Calculated properties

PET-MAD-S 1.6 (machine-learned potential) run on AgAlTe2 (P3m1), (11-20) slab, thickness t = 6.6 Å finished: surface energy = 0.17 J/m²
SevenNet-0+D3(BJ) (machine-learned potential) run on ZrOS (P213), (001) surface, 11.4 Å film finished: surface energy = 1.66 J/m²